First-principles data

Compound, Symmetry, System, Theory, Remark, Result
the reaction CH2CHCHCO* + O* → CHCHCHCO* + OH* on Rh(211), -, -, harmonic transition-state theory on r²SCAN+rVV10//rev-vdW-DF2, the same calculation in rev-vdW-DF2 missed its lab check on barriers; the slab's lower magnetic state isn't used, "log10 of the forward rate constant in s⁻¹ (200 °C, per site at unit coverages) 0.9; log10 of the forward rate constant in s⁻¹ (300 °C, per site at unit coverages) 2.9; log10 of the forward rate constant in s⁻¹ (400 °C, per site at unit coverages) 4.3; log10 of the backward rate constant in s⁻¹ (300 °C, per site at unit coverages) 0.1"
amorphous TiO2 with 4.1 OH per nm², -, "3-hexyne adsorbed, 1.46 nm² cell, gas at 10 Pa", transition-state theory on r²SCAN+rVV10, not checked against measurements; one patch of a glass that a learned potential made, "log10 of the equilibrium fractional coverage by the intact molecule, ignoring reactions (250 °C) -4.6"
HfF4(100) surface, -, "top Hf atom (originally bonded to 6 F) carrying 1 acnac (the surface has 1 F fewer; acnac = 4-iminopent-2-en-2-olate), surface unit cell of 1.52 nm²", r²SCAN+rVV10, -, Bader charge of the Hf atom 2.85 e; total Bader charge of the ligands -0.44 e; outward displacement of the Hf atom 0.08 Å; length of the Hf atom's shortest bond to the surface 2.07 Å; number of the Hf atom's remaining bonds to the surface 5
"Ru(0001), with a quarter layer of O in hcp hollows (2×2)", -, "Cl atom (bonded to 3 Ru of the surface; one of 2 alike) of reacted Si(nPr)Cl3 (split into C3H7ClSi (on O and Ru) and 2 × Cl (on Ru)), coverage 0.99 per nm²", r²SCAN on r²SCAN+rVV10 geometries, other products may be lower, "Bader charge of Cl (ground state) -0.43 e; Bader charge of Cl (with the core hole, counting its charge) 0.00 e; adsorbate's gain of Bader electrons with the core hole (which overstates the charge transfer) 0.63"
transition-state structure for N diffusing into the Mo(110) slab, -, "weakest-bound atom of a 10.7 atoms/nm² N adlayer (6 per supercell), between its preferred adsorption site and its preferred subsurface site in the top 2.15 Å, others still adsorbed", rev-vdW-DF2, the saddle leads to a state with another adatom moved, vibrational frequency of N in the fixed host (lower of two modes across the path) 397 cm⁻¹; vibrational frequency of N in the fixed host (higher of two modes across the path) 643 cm⁻¹
the reaction cyclo[CH2CH2CH2CH2CH2CH2]* → cyclo[CH2CH2CH2CH2CH2CH]* + H* on Ni(111), -, -, harmonic transition-state theory on optB88-vdW//rev-vdW-DF2, the same calculation in rev-vdW-DF2 missed its lab check on barriers, "log10 of the forward rate constant in s⁻¹ (200 °C) 4.7; log10 of the forward rate constant in s⁻¹ (300 °C) 6.1; log10 of the forward rate constant in s⁻¹ (400 °C) 7.0; log10 of the backward rate constant in s⁻¹ (300 °C, per site at unit coverages) 8.7; log10 of the reaction probability per collision from the gas (300 °C) -2.9"
RuAl, Pm-3m, -, RPBE + defect scattering theory, not checked against measurements, "residual resistivity per at.% of excess Ru (dilute limit, with Ru on Al's site as the compensating defect) 6.23 μΩ cm; residual resistivity per at.% of excess Al (dilute limit, with Al on Ru's site as the compensating defect) 7.25 μΩ cm"
amorphous Al2O3 with 7.2 F per nm², -, "reaction Al(CH3)3* → Al vacancy + Al(CH3)3(g) at a top Al atom (originally bonded to 2 O and 2 F), 1.11 nm² cell", ωB97M-V//r²SCAN+rVV10, "not checked against measurements; a state may be metastable; one patch of a glass that a learned potential made; the surface is metastable, as it has a lower form", desorption energy of the etch product 1.50 eV
amorphous SiO2 with 4.1 OH per nm², -, "bis(acetylacetonato)dicarbonylruthenium adsorbed on a full inhibitor layer of acetic acid (bound by AcOH + OH* → C2H3O2* + H2O; 3.4 per nm²), less one molecule per cell,, 1.45 nm² cell", transition-state theory on ωB97M-V//r²SCAN+rVV10, not checked against measurements; one patch of a glass that a learned potential made; the slab has a lower form; with estimated vibrations, Arrhenius activation energy of molecular desorption (250 °C) 0.95 eV; log10 of the rate constant of molecular desorption in s⁻¹ (150 °C) 7.3; log10 of the rate constant of molecular desorption in s⁻¹ (250 °C) 9.5; log10 of the rate constant of molecular desorption in s⁻¹ (350 °C) 11.0
MoS2–WS2 bilayer stacked AbA–BaB with the upper WS2 layer rotated in plane by 180°, -, "sites lettered from the bottom, anions in capitals, strained to a common lattice, in an applied vertical field D/ε0, positive upward, atoms held fixed, steps are vacuum above minus below, without the applied field's own drop", LDA, not checked against measurements, electrostatic potential step at 2 V/nm 2109.8 mV
Al(CH3)2Cl/Cu(111), -, -, optB88-vdW//rev-vdW-DF2, the same calculation in rev-vdW-DF2 missed its lab check on binding energies, harmonic free energy of adsorption at 10 Pa (200 °C) 0.20 eV; harmonic free energy of adsorption at 10 Pa (300 °C) 0.46 eV; harmonic free energy of adsorption at 10 Pa (400 °C) 0.72 eV
wet chemical oxidation of the Si-Ge bond in SiGe (cluster model SiH2(OH)-GeH3) by HO2⁻ in water, -, "stepwise oxidative pathway, 1 M etchant, 3 added explicit waters", DLPNO-CCSD(T)/CBS//B3LYP-D4 plus ωB97M-V/SMD solvation, this method missed its lab check; ωB97M-V's barriers for Ge and SiGe are far above those from measured etch rates, "Gibbs energy barrier at 25 °C (largest rise from the reactants or any minimum reached first) 38.6 kJ/mol; log10 of the Eyring rate per bond in s⁻¹ (25 °C, 1 mol/L of etchant) 6.0"